Q: What does rev-vdW-DF2 give for the reaction CH3C(O)CHC(CH2)O* → CH3C(CH)O* + CH2CO* on Cu(111)?
A: The r‡(C–C), breaking bond is 2.54 Å, the rigid-slab imaginary frequency at the first-order saddle point, given as a positive number is 152 cm⁻¹, the q_ads(TS), net Bader charge is -0.78 e and the zero-point vibrational energy correction to the forward reaction barrier is -0.09 eV.